Calculations on oxygen on Pt(111) at -3% strain with HSE06 (VASP, free layers: 2, layers: 4) yield a O adsorption energy at 1/4 ML of -0.689 eV, a O adsorption energy from 1/4 to 1/2 ML of -0.35 eV, a O adsorption energy from 1/2 to 1 ML of 1.86 eV and a change in work function at 1/4 ML of 0.30 eV.
Calculations on O/Re(1 ML)/Pt(111) (ε = +7.5%) with the mean of r²SCAN and BEEF-vdW yield a O adsorption energy at 1/4 ML of -4.11 eV, a O adsorption energy from 1/4 to 1/2 ML of -3.81 eV, a O adsorption energy from 1/2 to 1 ML of -3.33 eV, a upright O vibration at 1/4 ML of 431 cm⁻¹ and an energy of swapping the top two layers under oxygen of 0.16 eV/atom.
With r²SCAN (VASP), we obtain for O/Cd(1 ML)/Ir(111) (ε = +9%) a O adsorption energy at 1/4 ML of -1.09 eV, a O adsorption energy from 1/4 to 1/2 ML of -0.6 eV, a O adsorption energy from 1/2 to 1 ML of 1.10 eV, a change in work function at 1/4 ML of 0.99 eV and a upright O vibration at 1/4 ML of 416 cm⁻¹.
With BEEF-vdW (Quantum ESPRESSO), we obtain for O/Ni/Cu/Ni(111) at +7% strain a O adsorption energy at 1/4 ML of -2.75 eV and a upright O vibration at 1/4 ML of 399 cm⁻¹.
Calculations on O/Mg/Cd/Mg(0001) at -2.5% strain with PET-MAD (a learned potential) yield a O adsorption energy at 1/4 ML of -5.30 eV, a O adsorption energy from 1/4 to 1/2 ML of -5.53 eV, a O adsorption energy from 1/2 to 1 ML of -5.62 eV and a upright O vibration at 1/4 ML of 179 cm⁻¹.
With PET-MAD (a learned potential), we obtain for O/Pt/Ir/Pt(111) at -2.5% strain a O adsorption energy at 1/4 ML of -2.01 eV, a O adsorption energy from 1/4 to 1/2 ML of -1.25 eV, a O adsorption energy from 1/2 to 1 ML of 0.0729 eV and a upright O vibration at 1/4 ML of 482 cm⁻¹.
Calculations on O* on strained Ru(0001) (ε = +9%) with r²SCAN (VASP, four layers) yield a O adsorption energy at 1/4 ML of -3.37 eV, a O adsorption energy from 1/4 to 1/2 ML of -2.64 eV, a O adsorption energy from 1/2 to 1 ML of -2.24 eV and a upright O vibration at 1/4 ML of 398 cm⁻¹.
With r²SCAN (VASP, free layers: 2, k points: 12, layers: 4), we obtain for chemisorbed oxygen on Zr(0001) a O adsorption energy at 1/4 ML of -6.30 eV, a O adsorption energy from 1/4 to 1/2 ML of -6.13 eV, a O adsorption energy from 1/2 to 1 ML of -5.44 eV, a change in work function at 1/4 ML of -0.23 eV and a upright O vibration at 1/4 ML of 435 cm⁻¹.